Calculated properties

Crystal  Theory  r(S···H) in the product (cleaved bond) [Å]  BO_Mayer(S–H) of the broken bond in the product  Length of the new iridium–sulfur bond in the reaction product [Å]  Mayer bond order of the new Ir-S bond in the product  Length of the new iridium–hydrogen bond in the reaction product [Å]  Mayer bond order of the new Ir-H bond in the product
gas-phase oxidative addition Ir(MeCp) + H2S → IrH(MeCp)(SH)  ωB97X-D3(BJ)  2.65  0.00  2.22  1.24  1.60  0.93